Relaxed structures from a DFT study of interstitial F at the coincidence interface of NiAl(110) with two sheets of graphene

They can include metastable forms and reference structures, such as a clean host or a free molecule. Learned potentials proposed many of the starting structures, and made any amorphous part.

A periodic cell (Al54C80FNi54), relaxed in r2SCAN+rVV10 with the first 58 atoms held:
189
Lattice="8.5725 0 0 0 12.1234 0 -4.1205 0 20.717" pbc="T T T"
C -2.242 1.199 15.523
C -0.816 1.199 15.523
C 2.044 1.199 15.521
C 3.47 1.199 15.521
C -2.959 2.412 15.52
C -0.099 2.412 15.523
C 1.327 2.412 15.523
C 4.187 2.412 15.52
C -2.242 3.624 15.518
C -0.817 3.624 15.521
C 2.045 3.624 15.52
C 3.47 3.624 15.517
C -2.959 4.836 15.518
C -0.098 4.836 15.52
C 1.327 4.836 15.518
C 4.188 4.836 15.517
C -2.242 6.049 15.521
C -0.816 6.049 15.519
C 2.044 6.049 15.517
C 3.47 6.049 15.518
C -2.959 7.262 15.518
C -0.098 7.261 15.52
C 1.327 7.261 15.518
C 4.188 7.262 15.517
C -2.242 8.473 15.518
C -0.817 8.473 15.521
C 2.045 8.473 15.52
C 3.47 8.473 15.517
C -2.959 9.685 15.52
C -0.099 9.686 15.523
C 1.327 9.686 15.523
C 4.187 9.686 15.52
C -2.242 10.898 15.523
C -0.816 10.898 15.523
C 2.044 10.899 15.521
C 3.47 10.899 15.521
C -2.96 12.11 15.522
C -0.098 12.11 15.523
C 1.327 12.11 15.521
C 4.188 12.11 15.52
Al -2.02 2.006 19.077
Al 0.838 2.009 19.075
Al 3.696 2.007 19.075
Al -2.019 6.049 19.073
Al 0.839 6.049 19.079
Al 3.695 6.049 19.073
Al -2.02 10.091 19.077
Al 0.838 10.088 19.075
Al 3.696 10.09 19.075
Ni -3.449 4.03 19.255
Ni -0.593 4.028 19.253
Ni 2.267 4.027 19.254
Ni -3.449 8.068 19.255
Ni -0.593 8.07 19.253
Ni 2.267 8.07 19.254
Ni -3.45 12.11 19.255
Ni -0.588 12.11 19.254
Ni 2.263 12.11 19.255
Al 2.099 4.03 0.449
Al 4.957 4.031 0.449
Al 7.815 4.03 0.449
Al 2.1 8.071 0.447
Al 4.957 8.069 0.447
Al 7.815 8.071 0.447
Al 2.101 12.112 0.446
Al 4.957 12.113 0.447
Al 7.813 12.112 0.446
Ni 0.671 2.008 0.47
Ni 3.528 2.01 0.469
Ni 6.386 2.01 0.469
Ni 0.671 6.05 0.469
Ni 3.526 6.05 0.47
Ni 6.388 6.05 0.47
Ni 0.671 10.092 0.468
Ni 3.529 10.091 0.468
Ni 6.385 10.091 0.468
Al 2.1 2.012 2.478
Al 4.957 2.013 2.475
Al 7.813 2.012 2.478
Ni 0.67 4.03 2.464
Ni 3.524 4.033 2.464
Ni 6.389 4.033 2.464
Al 2.096 6.052 2.479
Al 4.957 6.052 2.476
Al 7.817 6.053 2.479
Ni 0.67 8.078 2.46
Ni 3.526 8.072 2.458
Ni 6.387 8.072 2.457
Al 2.1 10.094 2.474
Al 4.957 10.092 2.474
Al 7.813 10.094 2.474
Ni 0.67 12.116 2.454
Ni 3.529 12.114 2.457
Ni 6.385 12.114 2.457
Ni 0.669 2.014 4.503
Ni 3.532 2.015 4.503
Ni 6.38 2.016 4.505
Al -0.755 4.033 4.5
Al 2.094 4.033 4.5
Al 4.955 4.035 4.483
Ni 0.67 6.053 4.51
Ni 3.524 6.053 4.503
Ni 6.387 6.053 4.503
Al -0.758 8.076 4.487
Al 2.097 8.076 4.487
Al 4.956 8.074 4.478
Ni 0.67 10.1 4.495
Ni 3.529 10.095 4.5
Ni 6.383 10.095 4.5
Al -0.762 12.115 4.48
Al 2.101 12.115 4.48
Al 4.956 12.116 4.481
Al -0.768 2.008 6.506
Al 2.106 2.009 6.504
Al 4.954 2.011 6.518
Ni 3.544 4.037 6.502
Ni 6.366 4.037 6.501
Al -0.765 6.054 6.516
Al 2.103 6.054 6.516
Al 4.954 6.062 6.503
Ni 0.669 8.081 6.495
Ni 3.534 8.08 6.488
Ni 6.376 8.08 6.488
Al -0.761 10.095 6.512
Al 2.099 10.095 6.511
Al 4.955 10.098 6.508
Ni 0.67 12.101 6.47
Ni 3.53 12.115 6.491
Ni 6.38 12.115 6.491
Ni 0.669 4.029 6.555
Ni 0.672 1.929 8.364
Ni 3.526 2.012 8.432
Ni 6.379 2.014 8.431
Ni 3.54 6.056 8.418
Ni 6.367 6.058 8.414
Ni 0.67 6.198 8.392
Ni 0.67 10.104 8.422
Ni 3.537 10.108 8.424
Ni 6.373 10.104 8.424
Al -0.789 4.017 8.614
Al 2.117 4.019 8.616
Al -0.785 8.113 8.612
Al 2.123 8.112 8.607
Al 4.954 8.085 8.62
Al -0.769 12.104 8.606
Al 2.105 12.104 8.612
Al 4.956 12.12 8.617
Al 4.954 4.037 8.655
F 0.649 4.351 9.798
C -0.847 1.171 12.223
C 0.577 1.171 12.226
C 3.439 1.172 12.209
C 4.864 1.171 12.205
C 5.583 2.383 12.234
C 4.864 3.595 12.248
C 5.583 4.808 12.25
C 3.44 6.02 12.245
C 4.864 6.02 12.231
C -1.565 7.231 12.208
C 1.297 7.231 12.227
C 2.721 7.232 12.219
C 5.583 7.231 12.203
C -0.847 8.444 12.183
C 0.578 8.444 12.188
C 3.44 8.444 12.185
C 4.864 8.444 12.178
C -1.566 9.657 12.168
C 1.297 9.657 12.169
C 2.721 9.657 12.169
C 5.583 9.657 12.168
C -0.847 10.869 12.171
C 0.578 10.869 12.168
C 3.44 10.869 12.167
C 4.864 10.869 12.168
C -1.565 12.082 12.186
C 1.296 12.082 12.185
C 2.721 12.082 12.182
C 5.582 12.082 12.182
C -1.565 2.383 12.251
C 1.296 2.384 12.277
C 2.72 2.383 12.253
C -0.846 3.594 12.297
C 0.578 3.594 12.334
C 3.439 3.595 12.267
C -1.564 4.807 12.27
C 1.297 4.808 12.332
C 2.72 4.808 12.288
C -0.845 6.019 12.257
C 0.579 6.019 12.28

A periodic cell (Al54C80FNi54), relaxed in r2SCAN+rVV10 with the first 58 atoms held:
189
Lattice="8.5725 0 0 0 12.1234 0 -4.1205 0 20.717" pbc="T T T"
C -2.242 1.199 15.523
C -0.816 1.199 15.523
C 2.044 1.199 15.521
C 3.47 1.199 15.521
C -2.959 2.412 15.52
C -0.099 2.412 15.523
C 1.327 2.412 15.523
C 4.187 2.412 15.52
C -2.242 3.624 15.518
C -0.817 3.624 15.521
C 2.045 3.624 15.52
C 3.47 3.624 15.517
C -2.959 4.836 15.518
C -0.098 4.836 15.52
C 1.327 4.836 15.518
C 4.188 4.836 15.517
C -2.242 6.049 15.521
C -0.816 6.049 15.519
C 2.044 6.049 15.517
C 3.47 6.049 15.518
C -2.959 7.262 15.518
C -0.098 7.261 15.52
C 1.327 7.261 15.518
C 4.188 7.262 15.517
C -2.242 8.473 15.518
C -0.817 8.473 15.521
C 2.045 8.473 15.52
C 3.47 8.473 15.517
C -2.959 9.685 15.52
C -0.099 9.686 15.523
C 1.327 9.686 15.523
C 4.187 9.686 15.52
C -2.242 10.898 15.523
C -0.816 10.898 15.523
C 2.044 10.899 15.521
C 3.47 10.899 15.521
C -2.96 12.11 15.522
C -0.098 12.11 15.523
C 1.327 12.11 15.521
C 4.188 12.11 15.52
Al -2.02 2.006 19.077
Al 0.838 2.009 19.075
Al 3.696 2.007 19.075
Al -2.019 6.049 19.073
Al 0.839 6.049 19.079
Al 3.695 6.049 19.073
Al -2.02 10.091 19.077
Al 0.838 10.088 19.075
Al 3.696 10.09 19.075
Ni -3.449 4.03 19.255
Ni -0.593 4.028 19.253
Ni 2.267 4.027 19.254
Ni -3.449 8.068 19.255
Ni -0.593 8.07 19.253
Ni 2.267 8.07 19.254
Ni -3.45 12.11 19.255
Ni -0.588 12.11 19.254
Ni 2.263 12.11 19.255
Al 2.1 4.027 0.446
Al 4.957 4.026 0.446
Al 7.814 4.027 0.446
Al 2.1 8.069 0.446
Al 4.957 8.07 0.445
Al 7.814 8.069 0.446
Al 2.099 12.11 0.449
Al 7.814 12.11 0.449
Ni 0.67 2.006 0.47
Ni 3.527 2.006 0.47
Ni 6.387 2.006 0.47
Ni 0.671 6.048 0.466
Ni 3.528 6.048 0.466
Ni 6.386 6.048 0.466
Ni 0.67 10.089 0.47
Ni 3.527 10.09 0.469
Ni 6.387 10.09 0.469
Al 4.957 12.11 0.451
Al 2.097 2.006 2.479
Al 4.956 2.005 2.476
Al 7.814 2.006 2.479
Ni 0.669 4.03 2.457
Ni 3.527 4.026 2.456
Ni 6.385 4.027 2.456
Al 2.1 6.047 2.472
Al 4.955 6.047 2.472
Al 7.812 6.047 2.472
Ni 0.669 8.066 2.456
Ni 3.528 8.068 2.455
Ni 6.384 8.068 2.455
Al 2.098 10.089 2.478
Al 4.956 10.09 2.475
Al 7.813 10.089 2.479
Ni 0.669 12.108 2.465
Ni 3.523 12.109 2.465
Ni 6.389 12.109 2.466
Ni 0.668 2.004 4.508
Ni 3.526 2.002 4.504
Ni 6.383 2.002 4.505
Al -0.762 4.026 4.482
Al 2.098 4.026 4.482
Al 4.955 4.024 4.478
Ni 0.669 6.046 4.491
Ni 3.528 6.045 4.498
Ni 6.381 6.045 4.497
Al -0.763 8.065 4.48
Al 2.1 8.065 4.48
Al 4.955 8.067 4.479
Ni 0.667 10.086 4.505
Ni 3.529 10.089 4.503
Ni 6.381 10.089 4.506
Al -0.755 12.107 4.502
Al 2.092 12.107 4.501
Al 4.954 12.108 4.484
Al -0.767 2.006 6.513
Al 2.102 2.006 6.509
Al 4.952 2.009 6.512
Ni 0.667 4.039 6.476
Ni 3.531 4.028 6.488
Ni 6.376 4.027 6.487
Al -0.764 6.045 6.508
Al 2.099 6.045 6.511
Al 4.954 6.045 6.506
Ni 0.667 8.048 6.471
Ni 3.53 8.062 6.488
Ni 6.377 8.063 6.488
Al -0.768 10.082 6.51
Al 2.103 10.082 6.505
Al 4.952 10.082 6.514
Ni 3.541 12.107 6.502
Ni 6.364 12.107 6.501
Ni 0.668 12.105 6.561
Ni 3.524 2.001 8.425
Ni 6.372 2.005 8.423
Ni 0.675 2.126 8.374
Ni 0.662 6.045 8.418
Ni 3.54 6.046 8.423
Ni 6.371 6.046 8.42
Ni 0.675 9.973 8.366
Ni 3.522 10.086 8.428
Ni 6.375 10.083 8.426
Al -0.78 4.049 8.608
Al 4.953 4.024 8.618
Al 2.113 4.054 8.608
Al -0.776 8.044 8.608
Al 2.11 8.038 8.607
Al 4.952 8.066 8.617
Al -0.793 12.1 8.618
Al 2.109 12.102 8.626
Al 4.951 12.106 8.652
F 0.632 0.048 9.83
C 4.939 1.19 12.249
C -1.49 2.401 12.235
C 2.796 2.402 12.243
C 5.659 2.401 12.223
C -0.771 3.614 12.204
C 0.653 3.614 12.209
C 3.515 3.614 12.198
C 4.94 3.614 12.191
C -1.49 4.827 12.175
C 1.372 4.827 12.174
C 2.796 4.827 12.172
C 5.658 4.827 12.172
C -0.771 6.039 12.167
C 0.653 6.039 12.162
C 3.515 6.039 12.161
C 4.939 6.039 12.164
C -1.49 7.252 12.172
C 1.371 7.252 12.171
C 2.796 7.252 12.169
C 5.658 7.252 12.17
C -0.771 8.464 12.198
C 0.653 8.465 12.202
C 3.515 8.465 12.194
C 4.94 8.465 12.187
C -1.49 9.677 12.228
C 2.796 9.677 12.237
C 5.659 9.677 12.218
C 4.939 10.889 12.245
C -0.77 1.191 12.288
C 0.654 1.191 12.321
C 3.515 1.19 12.266
C 1.372 2.401 12.26
C 1.372 9.678 12.252
C -0.77 10.888 12.28
C 0.654 10.888 12.311
C 3.515 10.888 12.262
C -1.489 12.101 12.278
C 1.373 12.101 12.345
C 2.796 12.101 12.299
C 5.659 12.101 12.258

A periodic cell (Al54C80FNi54), relaxed in r2SCAN+rVV10 with the first 58 atoms held:
189
Lattice="8.5725 0 0 0 12.1234 0 -4.1205 0 20.717" pbc="T T T"
C -2.242 1.199 15.523
C -0.816 1.199 15.523
C 2.044 1.199 15.521
C 3.47 1.199 15.521
C -2.959 2.412 15.52
C -0.099 2.412 15.523
C 1.327 2.412 15.523
C 4.187 2.412 15.52
C -2.242 3.624 15.518
C -0.817 3.624 15.521
C 2.045 3.624 15.52
C 3.47 3.624 15.517
C -2.959 4.836 15.518
C -0.098 4.836 15.52
C 1.327 4.836 15.518
C 4.188 4.836 15.517
C -2.242 6.049 15.521
C -0.816 6.049 15.519
C 2.044 6.049 15.517
C 3.47 6.049 15.518
C -2.959 7.262 15.518
C -0.098 7.261 15.52
C 1.327 7.261 15.518
C 4.188 7.262 15.517
C -2.242 8.473 15.518
C -0.817 8.473 15.521
C 2.045 8.473 15.52
C 3.47 8.473 15.517
C -2.959 9.685 15.52
C -0.099 9.686 15.523
C 1.327 9.686 15.523
C 4.187 9.686 15.52
C -2.242 10.898 15.523
C -0.816 10.898 15.523
C 2.044 10.899 15.521
C 3.47 10.899 15.521
C -2.96 12.11 15.522
C -0.098 12.11 15.523
C 1.327 12.11 15.521
C 4.188 12.11 15.52
Al -2.02 2.006 19.077
Al 0.838 2.009 19.075
Al 3.696 2.007 19.075
Al -2.019 6.049 19.073
Al 0.839 6.049 19.079
Al 3.695 6.049 19.073
Al -2.02 10.091 19.077
Al 0.838 10.088 19.075
Al 3.696 10.09 19.075
Ni -3.449 4.03 19.255
Ni -0.593 4.028 19.253
Ni 2.267 4.027 19.254
Ni -3.449 8.068 19.255
Ni -0.593 8.07 19.253
Ni 2.267 8.07 19.254
Ni -3.45 12.11 19.255
Ni -0.588 12.11 19.254
Ni 2.263 12.11 19.255
Al 2.103 4.031 0.446
Al 4.957 4.031 0.446
Al 7.815 4.03 0.445
Al 2.099 8.072 0.449
Al 4.96 8.072 0.449
Al 7.816 8.072 0.448
Al 2.101 12.113 0.446
Al 4.958 12.112 0.449
Al 7.815 12.113 0.446
Ni 0.673 2.01 0.467
Ni 3.53 2.01 0.469
Ni 6.386 2.009 0.468
Ni 0.672 6.049 0.47
Ni 3.529 6.053 0.467
Ni 6.388 6.051 0.47
Ni 0.671 10.092 0.47
Ni 3.529 10.091 0.47
Ni 6.389 10.092 0.47
Al 2.103 2.015 2.475
Al 4.957 2.013 2.474
Al 7.816 2.016 2.475
Ni 0.672 4.036 2.451
Ni 3.531 4.037 2.461
Ni 6.388 4.032 2.454
Al 2.1 6.057 2.476
Al 4.961 6.058 2.474
Al 7.816 6.055 2.478
Ni 0.668 8.074 2.467
Ni 3.527 8.079 2.459
Ni 6.394 8.076 2.465
Al 2.094 10.096 2.476
Al 4.962 10.097 2.476
Al 7.819 10.098 2.48
Ni 0.671 12.122 2.458
Ni 3.526 12.113 2.457
Ni 6.392 12.119 2.459
Al -0.752 0.002 4.493
Ni 0.675 2.027 4.493
Ni 3.53 2.019 4.505
Ni 6.386 2.023 4.496
Al -0.756 4.037 4.482
Al 2.103 4.041 4.481
Al 4.96 4.04 4.483
Ni 0.668 6.062 4.503
Ni 3.534 6.063 4.49
Ni 6.393 6.063 4.503
Al -0.754 8.083 4.508
Al 2.091 8.079 4.495
Al 4.971 8.082 4.483
Ni 0.666 10.101 4.514
Ni 3.52 10.097 4.485
Ni 6.399 10.106 4.505
Al 2.099 12.121 4.486
Al 4.956 12.122 4.476
Ni 3.533 0.008 6.488
Ni 6.375 0 6.485
Al -0.753 2.021 6.507
Al 2.097 2.016 6.511
Al 4.961 2.018 6.512
Ni 0.68 4.038 6.488
Ni 3.532 4.031 6.494
Ni 6.383 4.036 6.494
Al -0.757 6.039 6.512
Al 2.114 6.055 6.495
Al 4.958 6.056 6.498
Ni 3.547 8.072 6.468
Ni 6.396 8.094 6.543
Al -0.756 10.103 6.541
Al 2.114 10.1 6.513
Al 4.932 10.107 6.477
Ni 0.68 12.11 6.51
Ni 0.661 8.08 6.557
Ni 0.675 2.022 8.425
Ni 3.525 2.021 8.424
Ni 6.388 2.033 8.423
Ni 0.711 6.038 8.403
Ni 3.545 6.023 8.417
Ni 6.352 6.022 8.419
Ni 3.54 10.097 8.431
Ni 6.249 10.145 8.371
Ni 0.76 10.171 8.432
Al -0.775 0.038 8.559
Al 2.122 0.016 8.622
Al 4.944 0.027 8.624
Al -0.749 4.041 8.61
Al 2.104 4.027 8.612
Al 4.955 4.017 8.621
Al -0.781 7.94 8.607
Al 2.17 8.045 8.562
Al 4.934 8.055 8.61
F -0.426 9.082 9.861
C -0.883 1.208 12.178
C 0.542 1.208 12.175
C 3.404 1.208 12.174
C 4.828 1.208 12.176
C -1.601 2.42 12.161
C 1.261 2.42 12.161
C 2.685 2.421 12.162
C 5.547 2.42 12.163
C -0.883 3.634 12.165
C 0.542 3.633 12.165
C 3.403 3.633 12.165
C 4.829 3.634 12.163
C -1.601 4.847 12.19
C 1.26 4.846 12.186
C 2.685 4.846 12.182
C 5.547 4.847 12.187
C -0.882 6.059 12.238
C 0.541 6.058 12.23
C 3.404 6.059 12.209
C 4.828 6.059 12.216
C 2.685 7.271 12.245
C 3.404 10.906 12.229
C 4.828 10.906 12.236
C -1.601 12.118 12.211
C 1.26 12.118 12.203
C 2.685 12.119 12.197
C 5.546 12.119 12.206
C -1.6 7.271 12.288
C 1.26 7.271 12.271
C 5.547 7.27 12.259
C -0.883 8.481 12.344
C 0.542 8.481 12.326
C 3.404 8.482 12.261
C 4.828 8.482 12.268
C -1.602 9.694 12.314
C 1.26 9.693 12.289
C 2.684 9.694 12.26
C 5.548 9.695 12.278
C -0.883 10.905 12.264
C 0.542 10.905 12.254

A periodic cell (Al54C80FNi54), relaxed in r2SCAN+rVV10 with the first 58 atoms held:
189
Lattice="8.5725 0 0 0 12.1234 0 -4.1205 0 20.717" pbc="T T T"
C -2.242 1.199 15.523
C -0.816 1.199 15.523
C 2.044 1.199 15.521
C 3.47 1.199 15.521
C -2.959 2.412 15.52
C -0.099 2.412 15.523
C 1.327 2.412 15.523
C 4.187 2.412 15.52
C -2.242 3.624 15.518
C -0.817 3.624 15.521
C 2.045 3.624 15.52
C 3.47 3.624 15.517
C -2.959 4.836 15.518
C -0.098 4.836 15.52
C 1.327 4.836 15.518
C 4.188 4.836 15.517
C -2.242 6.049 15.521
C -0.816 6.049 15.519
C 2.044 6.049 15.517
C 3.47 6.049 15.518
C -2.959 7.262 15.518
C -0.098 7.261 15.52
C 1.327 7.261 15.518
C 4.188 7.262 15.517
C -2.242 8.473 15.518
C -0.817 8.473 15.521
C 2.045 8.473 15.52
C 3.47 8.473 15.517
C -2.959 9.685 15.52
C -0.099 9.686 15.523
C 1.327 9.686 15.523
C 4.187 9.686 15.52
C -2.242 10.898 15.523
C -0.816 10.898 15.523
C 2.044 10.899 15.521
C 3.47 10.899 15.521
C -2.96 12.11 15.522
C -0.098 12.11 15.523
C 1.327 12.11 15.521
C 4.188 12.11 15.52
Al -2.02 2.006 19.077
Al 0.838 2.009 19.075
Al 3.696 2.007 19.075
Al -2.019 6.049 19.073
Al 0.839 6.049 19.079
Al 3.695 6.049 19.073
Al -2.02 10.091 19.077
Al 0.838 10.088 19.075
Al 3.696 10.09 19.075
Ni -3.449 4.03 19.255
Ni -0.593 4.028 19.253
Ni 2.267 4.027 19.254
Ni -3.449 8.068 19.255
Ni -0.593 8.07 19.253
Ni 2.267 8.07 19.254
Ni -3.45 12.11 19.255
Ni -0.588 12.11 19.254
Ni 2.263 12.11 19.255
Al 2.101 4.03 0.447
Al 4.958 4.03 0.447
Al 7.816 4.029 0.447
Al 2.101 8.071 0.445
Al 4.959 8.072 0.446
Al 7.814 8.072 0.447
Al 2.101 12.113 0.449
Al 7.817 12.113 0.45
Ni 0.673 2.009 0.471
Ni 3.529 2.009 0.471
Ni 6.387 2.008 0.471
Ni 0.671 6.05 0.467
Ni 3.529 6.05 0.467
Ni 6.388 6.05 0.469
Ni 0.672 10.091 0.472
Ni 3.53 10.091 0.472
Ni 6.387 10.094 0.468
Al 4.957 12.113 0.451
Al 2.1 2.015 2.482
Al 4.954 2.014 2.478
Al 7.821 2.014 2.478
Ni 0.675 4.037 2.459
Ni 3.527 4.037 2.459
Ni 6.388 4.03 2.457
Al 2.101 6.056 2.474
Al 4.96 6.054 2.474
Al 7.814 6.055 2.474
Ni 0.673 8.075 2.452
Ni 3.529 8.074 2.453
Ni 6.387 8.077 2.461
Al 2.101 10.096 2.479
Al 4.956 10.098 2.476
Al 7.817 10.098 2.476
Ni 0.677 12.116 2.468
Ni 3.524 12.117 2.468
Ni 6.388 12.12 2.462
Al 2.1 0 4.51
Ni 0.68 2.02 4.513
Ni 3.521 2.021 4.511
Ni 6.39 2.013 4.49
Al -0.756 4.038 4.483
Al 2.1 4.042 4.493
Al 4.959 4.038 4.481
Ni 0.671 6.067 4.492
Ni 3.531 6.066 4.493
Ni 6.387 6.059 4.503
Al -0.757 8.08 4.481
Al 2.101 8.077 4.483
Al 4.958 8.081 4.482
Ni 0.677 10.103 4.504
Ni 3.524 10.103 4.504
Ni 6.386 10.103 4.491
Al -0.745 12.121 4.494
Al 4.947 12.121 4.491
Al -0.772 2.018 6.506
Al 2.101 2.018 6.541
Al 4.978 2.019 6.498
Ni 0.664 4.031 6.5
Ni 3.539 4.034 6.495
Ni 6.387 4.045 6.488
Al -0.753 6.054 6.509
Al 2.1 6.061 6.506
Al 4.956 6.055 6.51
Ni 0.663 8.076 6.492
Ni 3.538 8.076 6.493
Ni 6.387 8.069 6.494
Al -0.765 10.095 6.498
Al 2.101 10.075 6.512
Al 4.964 10.095 6.498
Ni 6.383 12.111 6.472
Ni 0.686 0.001 6.557
Ni 3.517 0.004 6.554
Ni 6.385 2.009 8.438
Ni 0.567 2.071 8.417
Ni 3.647 2.068 8.403
Ni 0.667 6.063 8.425
Ni 3.534 6.066 8.423
Ni 6.389 6.057 8.422
Ni 0.633 10.066 8.412
Ni 3.568 10.063 8.416
Ni 6.384 10.058 8.417
Al -0.775 4.054 8.623
Al 2.105 4.083 8.555
Al 4.977 4.057 8.624
Al -0.761 8.059 8.62
Al 2.099 8.075 8.606
Al 4.963 8.057 8.621
Al 2.106 11.957 8.608
Al -0.807 12.085 8.584
Al 5.001 12.087 8.594
F 2.039 1.044 9.841
C -1.531 2.37 12.239
C 5.618 2.37 12.24
C -0.812 3.582 12.216
C 0.614 3.581 12.226
C 3.474 3.581 12.226
C 4.899 3.582 12.215
C -1.53 4.795 12.187
C 1.332 4.794 12.192
C 2.756 4.794 12.192
C 5.618 4.795 12.188
C -0.811 6.007 12.173
C 0.613 6.007 12.169
C 3.475 6.007 12.17
C 4.899 6.007 12.172
C -1.53 7.219 12.167
C 1.332 7.219 12.166
C 2.756 7.219 12.166
C 5.618 7.219 12.167
C -0.812 8.432 12.177
C 0.613 8.432 12.181
C 3.474 8.432 12.181
C 4.899 8.432 12.177
C -1.53 9.645 12.2
C 1.332 9.645 12.214
C 2.756 9.644 12.214
C 5.618 9.645 12.2
C -0.812 10.857 12.235
C 0.613 10.857 12.249
C 3.474 10.857 12.25
C 4.899 10.857 12.235
C -0.811 1.158 12.264
C 0.612 1.157 12.292
C 3.475 1.157 12.292
C 4.898 1.158 12.263
C 1.332 2.37 12.275
C 2.756 2.37 12.274
C -1.53 12.068 12.251
C 1.331 12.068 12.298
C 2.756 12.068 12.297
C 5.618 12.068 12.251

A periodic cell (Al54C80FNi54), relaxed in r2SCAN+rVV10 with the first 58 atoms held:
189
Lattice="8.5725 0 0 0 12.1234 0 -4.1205 0 20.717" pbc="T T T"
C -2.242 1.199 15.523
C -0.816 1.199 15.523
C 2.044 1.199 15.521
C 3.47 1.199 15.521
C -2.959 2.412 15.52
C -0.099 2.412 15.523
C 1.327 2.412 15.523
C 4.187 2.412 15.52
C -2.242 3.624 15.518
C -0.817 3.624 15.521
C 2.045 3.624 15.52
C 3.47 3.624 15.517
C -2.959 4.836 15.518
C -0.098 4.836 15.52
C 1.327 4.836 15.518
C 4.188 4.836 15.517
C -2.242 6.049 15.521
C -0.816 6.049 15.519
C 2.044 6.049 15.517
C 3.47 6.049 15.518
C -2.959 7.262 15.518
C -0.098 7.261 15.52
C 1.327 7.261 15.518
C 4.188 7.262 15.517
C -2.242 8.473 15.518
C -0.817 8.473 15.521
C 2.045 8.473 15.52
C 3.47 8.473 15.517
C -2.959 9.685 15.52
C -0.099 9.686 15.523
C 1.327 9.686 15.523
C 4.187 9.686 15.52
C -2.242 10.898 15.523
C -0.816 10.898 15.523
C 2.044 10.899 15.521
C 3.47 10.899 15.521
C -2.96 12.11 15.522
C -0.098 12.11 15.523
C 1.327 12.11 15.521
C 4.188 12.11 15.52
Al -2.02 2.006 19.077
Al 0.838 2.009 19.075
Al 3.696 2.007 19.075
Al -2.019 6.049 19.073
Al 0.839 6.049 19.079
Al 3.695 6.049 19.073
Al -2.02 10.091 19.077
Al 0.838 10.088 19.075
Al 3.696 10.09 19.075
Ni -3.449 4.03 19.255
Ni -0.593 4.028 19.253
Ni 2.267 4.027 19.254
Ni -3.449 8.068 19.255
Ni -0.593 8.07 19.253
Ni 2.267 8.07 19.254
Ni -3.45 12.11 19.255
Ni -0.588 12.11 19.254
Ni 2.263 12.11 19.255
Al 2.101 4.028 0.446
Al 4.959 4.029 0.445
Al 7.817 4.027 0.446
Al 2.101 8.07 0.447
Al 4.959 8.07 0.446
Al 7.817 8.071 0.446
Al 2.103 12.111 0.449
Ni 0.674 2.007 0.469
Ni 3.531 2.008 0.47
Ni 6.387 2.007 0.47
Ni 0.672 6.049 0.466
Ni 3.53 6.049 0.466
Ni 6.389 6.049 0.466
Ni 0.674 10.091 0.47
Ni 3.531 10.09 0.47
Ni 6.386 10.091 0.47
Al 4.958 12.111 0.45
Al 7.816 12.111 0.45
Al 2.104 2.008 2.478
Al 4.96 2.008 2.479
Al 7.817 2.007 2.475
Ni 0.674 4.029 2.455
Ni 3.532 4.031 2.456
Ni 6.389 4.029 2.455
Al 2.1 6.05 2.471
Al 4.962 6.05 2.471
Al 7.818 6.05 2.472
Ni 0.674 8.071 2.456
Ni 3.532 8.067 2.457
Ni 6.389 8.07 2.456
Al 2.104 10.091 2.479
Al 4.96 10.091 2.479
Al 7.817 10.092 2.476
Ni 0.678 12.111 2.465
Ni 3.532 12.111 2.465
Ni 6.385 12.111 2.466
Ni 0.673 2.007 4.503
Ni 3.533 2.009 4.506
Ni 6.392 2.006 4.506
Al -0.754 4.029 4.478
Al 2.102 4.031 4.48
Al 4.963 4.031 4.48
Ni 3.532 6.05 4.491
Ni 0.673 6.051 4.497
Ni 6.392 6.051 4.497
Al -0.754 8.072 4.478
Al 2.102 8.07 4.481
Al 4.963 8.07 4.482
Ni 0.674 10.094 4.504
Ni 3.533 10.092 4.507
Ni 6.391 10.094 4.506
Al -0.753 12.112 4.484
Al 2.109 12.112 4.502
Al 4.956 12.112 4.503
Al -0.75 2.014 6.514
Al 2.098 2.013 6.506
Al 4.968 2.013 6.511
Ni 0.67 4.034 6.487
Ni 3.534 4.048 6.471
Ni 6.397 4.033 6.488
Al -0.753 6.051 6.505
Al 2.102 6.051 6.51
Al 4.965 6.051 6.508
Ni 0.67 8.068 6.488
Ni 3.534 8.056 6.475
Ni 6.397 8.069 6.487
Al -0.751 10.088 6.513
Al 2.099 10.089 6.509
Al 4.968 10.09 6.513
Ni 0.661 12.112 6.502
Ni 6.409 12.112 6.502
Ni 3.533 12.113 6.562
Ni 0.679 2.009 8.427
Ni 6.399 2.012 8.425
Ni 3.526 2.124 8.367
Ni 6.403 6.05 8.42
Ni 0.66 6.05 8.423
Ni 3.538 6.051 8.417
Ni 3.527 9.972 8.373
Ni 0.678 10.094 8.427
Ni 6.4 10.091 8.424
Al -0.751 4.029 8.617
Al 2.091 4.058 8.607
Al 4.978 4.053 8.607
Al 2.089 8.042 8.607
Al 4.98 8.047 8.608
Al -0.752 8.072 8.617
Al 2.093 12.115 8.627
Al 4.993 12.117 8.619
Al -0.75 12.113 8.651
F 3.568 12.075 9.833
C -0.865 1.224 12.247
C -1.584 2.435 12.219
C 1.278 2.436 12.237
C 5.564 2.435 12.231
C -0.866 3.648 12.189
C 0.559 3.648 12.193
C 3.421 3.647 12.203
C 4.846 3.648 12.198
C -1.584 4.861 12.17
C 1.278 4.86 12.17
C 2.703 4.86 12.171
C 5.564 4.861 12.173
C -0.865 6.073 12.165
C 0.559 6.073 12.161
C 3.422 6.073 12.162
C 4.845 6.073 12.166
C -1.584 7.285 12.172
C 1.278 7.286 12.172
C 2.703 7.286 12.173
C 5.564 7.285 12.175
C -0.865 8.498 12.193
C 0.559 8.498 12.197
C 3.421 8.498 12.209
C 4.846 8.498 12.204
C -1.584 9.711 12.224
C 1.278 9.71 12.242
C 5.564 9.711 12.237
C -1.584 0.011 12.26
C 1.279 0.011 12.296
C 2.701 0.011 12.339
C 5.563 0.011 12.282
C 0.559 1.224 12.261
C 3.42 1.224 12.31
C 4.844 1.224 12.282
C 2.702 2.435 12.25
C 2.702 9.711 12.258
C -0.865 10.922 12.25
C 0.559 10.922 12.264
C 3.42 10.922 12.318
C 4.844 10.922 12.289
